| Compound | System | Theory | Remark | Result |
|---|---|---|---|---|
| molecular O2 interstitial defect in low-density a-InGaZnO4 (5.53 g/cc) | void-adjacent site average | HSE06 (relaxed in HSE06) | a learned potential made the glass; not checked against measurements; it may sooner change its charge at most sites; a lower hop is often missed; one hop doesn't show how mobile it is | minimum activation energy for a single O2 diffusion jump in the 0 charge state 1.61 eV |
| interstitial O in amorphous Ga-Zn oxide (Ga:Zn = 5:1) | mean over 7 sites with 2 Ga + 1 Zn around the defect's anion | DFT-HSE06 | a learned potential made the glass; not checked against measurements; a lower hop is often missed | lowest single-hop barrier (charge -2, the spare oxide ion moves on) 1.05 eV |
| F_O in amorphous Ga-Zn oxide (Ga:Zn = 1:5) | mean across sites | DFT-HSE06 | a learned potential made the glass; not checked against measurements; a lower hop is often missed; one hop doesn't show how mobile it is | lowest F hopping barrier, q = +1 1.37 eV |
| Cl interstitial in amorphous In-Ga-O (In:Ga = 1:1) | mean across sites | DD-PBE0 | a learned potential made the glass; not checked against measurements; a lower hop is often missed; one hop doesn't show how mobile it is | lowest Cl hopping barrier, q = -1 1.42 eV |
| oxygen vacancy in amorphous In–Mg–O (In:Mg = 5:1) | O environment 2In + 2Mg, 3-site mean | DFT-HSE06 | a learned potential made the glass; not checked against measurements | Em,min for one vacancy hop, q = +2 0.69 eV |